a mean-field microkinetic model on rev-vdW-DF2 (worse than guessing on published processes) predicts that thermal ALD of Rh on Rh(111) from [RhCl(PF3)2]2, then SiH4 (doses: 10 Pa for 2 s then 100 Pa for 10 s, with 5 s purges) (remark: this model missed its lab check; some by-products' volatility is assumed; by-products leave only because the model's crowding weakens their binding; self-limited growth, with solid Rh2Si favoured) has a net growth per cycle (GPC) of Rh at 200 °C of 29 atoms/nm².